Computed values

## Ag2SnCdCl6 (R3)
DD-r²SCANH results
calculated band gap E_g: 4.64 eV

## AlIn2P2N (Cm, No. 8)
PBE0 results
calculated band gap E_g: 1.55 eV

## Sc2Ba2O5 (P4/mmm, No. 123), at 3 GPa
HSE06 results
calculated band gap E_g: 2.99 eV

## InAg4Sr (F-43m, No. 216), on the lattice of SrPt4In
HISS+SOC results
calculated band gap E_g: 0.00 eV